Calculated properties

α-cristobalite SiO2(101) with 4.9 × 10¹⁴ NH2 cm⁻², etch step (*O)SiF3 + Cl2(g) → *OCl + SiClF3(g) (Cl2 breaking the last Si-O back bond; once the site has reacted with 2 HF), 1.63 nm² cell by r2SCAN+rVV10 (remark: the surface is metastable, as it has a lower form) → slab valence band maximum (VBM) including surface states, relative to vacuum, before reaction -6.18 eV, vacuum-referenced lowest unoccupied eigenvalue of the slab prior to the step -0.70 eV, change Δp in the outward component of the cell's electric dipole moment from the starting surface to the activated complex -0.16 e Å